Calculated properties

LuAgSe2 [No. 164]
functional: r²SCAN
calculated direct band gap: 2.03 eV